Computed values

Within r2SCAN meta-GGA, BaAgBi (space group P6₃/mmc) is found to have a ΔHf of -0.79 eV/atom. A sheet of WMoTe₄ (space group Pmn2₁) (layer count 1) was studied in PBE+D3(BJ), where its ΔHf equals -0.04 eV/atom. CoNiSi₄ (space group Pmmn) was studied in DFT (PBE), where its ΔHf equals -0.45 eV/atom. HfReSi (space group P6̄2m) was studied in MACE-MPA-0 (machine-learned potential), where its ΔHf equals -0.78 eV/atom.